Computed values

Ga$_5$NAs$_4$ (I$\bar{4}$m2) by DFT-r2SCAN => volume 20.0 Å³/atom
NaSnAlF$_6$ (P1) by PET-MAD-S 1.6+D3(BJ) (machine-learned potential) (remark: doubtful: it relaxed to a cell whose proportions differ from the given one's by over 8%) => volume 12.9 Å³/atom
Hf$_3$ZrCN$_3$ (Pm$\bar{3}$m) by DFT (LDA) => volume 11.5 Å³/atom
Ru2PtAl3 (Cmmm) by DFT-r2SCAN => lattice constant a 4.187 Å, lattice constant b 12.60 Å, lattice constant c 3.064 Å, density 9.823 g/cm³, mean distance to the nearest neighbour 2.569 Å
HfZr$_3$CN$_2$ (Imm2) by DFT-r2SCAN => calculated band gap 0.00 eV
Co$_4$AlIn$_2$Ge (Pmmm), ε$_{biax}$ = +3% in the (001) plane by DFT-r2SCAN (remark: without LO-TO splitting) => highest zone-center phonon frequency 278 cm-1
CaRuZn$_2$ (P4/mmm) by DFT-PBEsol => resistivity times mean free path, ρλ (mean over directions) 20.71 10⁻¹⁶ Ω m², resistivity times mean free path, ρλ (in the basal plane) 18.25 10⁻¹⁶ Ω m², resistivity times mean free path, ρλ (along c) 28.34 10⁻¹⁶ Ω m², Poisson's ratio (Hill average) 0.293
Ti3N (R-3c) by PET-MAD-S 1.6 (machine-learned potential) => bulk modulus 167 GPa
NaInSnF6 (P312), +0.5% biaxial strain in the (0001) plane by DFT-HSE06 => calculated smallest direct gap 4.643 eV, energy relative to the unstrained cell 0.128 meV/atom, mean in-plane stress, positive in tension 0.218 GPa
SrH$_2$PbO$_2$BrCl (Cm) by DFT-r2SCAN => highest zone-centre vibration of the computed cell 3766 cm⁻¹, energy of mixing from SrH2PbO2Br2 and SrH2PbO2Cl2 in the Cm structure 4.145 meV/atom
Ca2LaTaO6 (R-3) by SevenNet-l3i5+D3(BJ) (machine-learned potential) => bulk modulus 124 GPa
SrTiP2O8 (C2/m, no. 12) by DFT-PBEsol => calculated smallest direct gap 2.659 eV
YZn$_2$Al (R$\bar{3}$m) by DFT-PBEsol => volume 18.9 Å³/atom
AgAuSn (I4mm) by DFT-r2SCAN => formation energy -0.01 eV/atom
GaPSSe$_3$ (P1), ε$_{biax}$ = +1.5% in the (001) plane by DFT-r2SCAN => lowest optical phonon at the zone centre (negative if imaginary) 59.69 cm⁻¹, mean electronic relative permittivity 5.960, long-wavelength refractive index (mean over directions) 2.441
antiperovskite Sr3SnO (Pm-3m) by DFT-HSE06 => formation energy -1.58 eV/atom